Computed values

Cd1 Cs1 Li1 Te2 (P42/mmc) by r2SCAN+rVV10 → magnetization M 0.00 Bohr magnetons per atom
Li3Y2AsP2 (R-3m) by r2SCAN → magnetization M 0.00 Bohr magnetons per atom
rubidium hexachloroplumbate (Rb2PbCl6) (Fm-3m) by r2SCAN+rVV10 → magnetization M 0.00 Bohr magnetons per atom
Zn4SeS3 (P-43m) by HSE06 → magnetization M 0.00 Bohr magnetons per atom
Li2CO3 (Cmc21) by r2SCAN → magnetization M 0.00 Bohr magnetons per atom
Cu1 Lu2 O6 Ru1 (P21/m) by r2SCAN → magnetization M 0.00 Bohr magnetons per atom
molybdenum trifluoride (MoF3) (R32) by r2SCAN+U → magnetization M 0.00 Bohr magnetons per atom
Ag1 Cu1 La2 Se4 (P21) by r2SCAN → magnetization M 0.00 Bohr magnetons per atom
η-AuSn4 (Ccce) by PBE → magnetization M 0.00 Bohr magnetons per atom
Cs1 Eu1 F3 (Pnma) by r2SCAN (remark: the magnetic order is undecided) → magnetization M 1.40 Bohr magnetons per atom
lead difluoride (PbF2) (Cmcm) by PBE → magnetization M 0.00 Bohr magnetons per atom
Rb2 Se3 (Cmc21) by r2SCAN+rVV10 → magnetization M 0.00 Bohr magnetons per atom
Co2 O5 V1 (P-1) by PBE → magnetization M 0.12 Bohr magnetons per atom
B2 Ca5 Li2 N6 (P2/m) by r2SCAN → magnetization M 0.00 Bohr magnetons per atom
O7 Sr3 Zr2 (I4/mmm) by r2SCAN → magnetization M 0.00 Bohr magnetons per atom
Mn2NiAl (P4/mmm) by r2SCAN+rVV10 (remark: the magnetic order is undecided) → magnetization M 0.59 Bohr magnetons per atom
monoclinic molybdenum dioxide (P21/c) by r2SCAN+rVV10 → magnetization M 0.00 Bohr magnetons per atom
Cu2 F15 Pb2 (P-1) by PBE → magnetization M 0.00 Bohr magnetons per atom
Cl1 Hg3 Na1 O3 (R-3) by r2SCAN+rVV10 → magnetization M 0.00 Bohr magnetons per atom
As1 Fe1 Ti1 (Pnma) by PBE → magnetization M 0.00 Bohr magnetons per atom
La1 Pt1 Si2 Zn1 (I4mm) by r2SCAN → magnetization M 0.00 Bohr magnetons per atom
Ca2 O6 Re1 Ti1 (P21/c) by r2SCAN → magnetization M 0.00 Bohr magnetons per atom
chalcopyrite copper aluminium diselenide (I-42d) by PBE → magnetization M 0.00 Bohr magnetons per atom
ScRhS3 (P-1) by r2SCAN → magnetization M 0.00 Bohr magnetons per atom
Ba1 Li12 Sr4 (P-6m2) by r2SCAN → magnetization M 0.05 Bohr magnetons per atom
Co3 Li2 O8 Y1 (R-3m) by r2SCAN (remark: the magnetic order is undecided) → magnetization M 0.14 Bohr magnetons per atom
Pt2 Se3 Tl1 (P-3m1) by r2SCAN+rVV10 → magnetization M 0.00 Bohr magnetons per atom
Mn1 O7 P2 Rb2 (Cm) by r2SCAN+U → magnetization M 0.00 Bohr magnetons per atom
FeNiB2 (Pmc21) by PBE → magnetization M 0.00 Bohr magnetons per atom
C6 Gd1 Rh1 (R-3m) by r2SCAN → magnetization M 0.00 Bohr magnetons per atom
Ag3 Cu1 F6 (Fm-3m) by r2SCAN → magnetization M 0.00 Bohr magnetons per atom
Dy2 Si1 Te1 (R-3m) by r2SCAN (remark: 4f moments left out) → magnetization M 0.00 Bohr magnetons per atom